Ga2B4As3Sb3 (space group P3m1)
functional: r2SCAN meta-GGA
bulk modulus: 94 GPa

SrCa2Cu9 (space group R-3m), (0001) in-plane biaxial strain of -3%
functional: r2SCAN meta-GGA
average volume per atom: 15.9 A^3/atom

HfZr7N8O4 (space group Imm2)
functional: HSE06 hybrid DFT
average volume per atom: 17.6 A^3/atom

ScTiMn4 (space group F-43m), tetrahedral spin order
functional: BLYP
remark: doubtful
average volume per atom: 13.6 A^3/atom